Crystal & Symmetry & Case & Functional & Remark & Result \\
\hline
hexagonal Zr5Sb3S & P6_3/mcm & evaluated at temperature T = 600 K & r2SCAN & metallic, and in good metals electrons carry most of the heat; the lattice part leaves out scattering by electrons, so may be too high & κph ∥ a 1.8 W/m-K; lattice thermal conductivity along [010] 1.8 W/m-K; lattice thermal conductivity κl in the c direction 2.0 W/m-K \\
triclinic MgAuF5 & P-1 & evaluated at temperature T = 300 K & r2SCAN & - & phonon thermal conductivity 4.4 W/m-K; isotopically pure lattice thermal conductivity 4.4 W/m-K; lattice thermal conductivity of a polycrystal with 100 nm grains 3.6 W/m-K; thermal diffusivity of the lattice 1.7 mm²/s; CV per unit volume 2.50 MJ/(m³ K); mode-heat-capacity-weighted average anharmonic linewidth as a percentage of frequency 3.7 \\
trigonal ordered MgTe0.2Se0.8 & P3m1 & evaluated at temperature T = 300 K & r²SCAN+rVV10 & - & κph ∥ a 12 W/m-K; lattice thermal conductivity along [010] 12 W/m-K; lattice thermal conductivity κl in the c direction 5.4 W/m-K \\
Y2Pt2O7 & Fd-3m & at 600 K & r2SCAN & - & phonon thermal conductivity 9.4 W/m-K; isotopically pure lattice thermal conductivity 9.4 W/m-K; lattice thermal conductivity of a polycrystal with 100 nm grains 5.2 W/m-K; thermal diffusivity of the lattice 3.0 mm²/s; CV per unit volume 3.18 MJ/(m³ K); mode-heat-capacity-weighted average anharmonic linewidth as a percentage of frequency 2.9 \\
Sr2MnUO6 & P21/c & at 600 K & r²SCAN+U & - & κph ∥ a 1.8 W/m-K; lattice thermal conductivity along [010] 1.7 W/m-K; lattice thermal conductivity κl in the c direction 1.8 W/m-K \\
Mg3(BO3)2 & Pnnm & at 300 K & r2SCAN & - & phonon thermal conductivity 12 W/m-K; isotopically pure lattice thermal conductivity 12 W/m-K; lattice thermal conductivity of a polycrystal with 100 nm grains 8.6 W/m-K; thermal diffusivity of the lattice 4.3 mm²/s; CV per unit volume 2.80 MJ/(m³ K); mode-heat-capacity-weighted average anharmonic linewidth as a percentage of frequency 1.2 \\
AgGaCr4S8 & F-43m & at 300 K & r2SCAN & - & phonon thermal conductivity 9.4 W/m-K; isotopically pure lattice thermal conductivity 9.5 W/m-K; lattice thermal conductivity of a polycrystal with 100 nm grains 3.9 W/m-K; thermal diffusivity of the lattice 4.7 mm²/s; CV per unit volume 1.99 MJ/(m³ K); mode-heat-capacity-weighted average anharmonic linewidth as a percentage of frequency 0.76 \\
monoclinic SrGeS2 & Pm & evaluated at temperature T = 300 K & r2SCAN & - & κph ∥ a 2.3 W/m-K; lattice thermal conductivity along [010] 2.9 W/m-K; lattice thermal conductivity κl in the c direction 2.5 W/m-K \\
monoclinic Ba2GaSnAs & P2_1/m & evaluated at temperature T = 300 K & r²SCAN+rVV10 & - & κph ∥ a 1.1 W/m-K; lattice thermal conductivity along [010] 2.9 W/m-K; lattice thermal conductivity κl in the c direction 1.2 W/m-K \\
TeSe2 & C2 & at 600 K & r²SCAN+rVV10 & - & phonon thermal conductivity 1.0 W/m-K; isotopically pure lattice thermal conductivity 1.0 W/m-K; lattice thermal conductivity of a polycrystal with 100 nm grains 0.88 W/m-K; thermal diffusivity of the lattice 0.72 mm²/s; CV per unit volume 1.43 MJ/(m³ K); mode-heat-capacity-weighted average anharmonic linewidth as a percentage of frequency 5.3 \\
Sr4MgFe2O6S2 & P-4m2 & at 600 K & r2SCAN & - & phonon thermal conductivity 2.4 W/m-K; isotopically pure lattice thermal conductivity 2.4 W/m-K; lattice thermal conductivity of a polycrystal with 100 nm grains 2.1 W/m-K; thermal diffusivity of the lattice 0.98 mm²/s; CV per unit volume 2.46 MJ/(m³ K); mode-heat-capacity-weighted average anharmonic linewidth as a percentage of frequency 5.4 \\
triclinic chromium thiophosphate & P-1 & evaluated at temperature T = 300 K & r²SCAN+rVV10 & - & phonon thermal conductivity 7.3 W/m-K; isotopically pure lattice thermal conductivity 7.4 W/m-K; lattice thermal conductivity of a polycrystal with 100 nm grains 4.8 W/m-K; thermal diffusivity of the lattice 4.6 mm²/s; CV per unit volume 1.60 MJ/(m³ K); mode-heat-capacity-weighted average anharmonic linewidth as a percentage of frequency 0.80 \\